First-principles data

| crystal | symmetry | system | theory | WF [eV] |
|---|---|---|---|---|
| Co$_2$MoSi$_3$ | R3m, rhombohedral | (11-20) surface plane, 7.6 Å film | r2SCAN meta-GGA | 4.69 |